DFT results

crystal  system  method  remark  highest defect-mode frequency in the harmonic, fixed-host approximation [1/cm]  net atomic charge of that F from Bader analysis [e]
F on O's site in amorphous InGaZnO4 (cooled at 270 K/ps)  charge +1, as a fluoride ion, with F bonded to Ga at 1.96 Å, Zn at 2.24 Å, In at 2.29 Å  r2SCAN  a learned potential made the glass  360  -0.79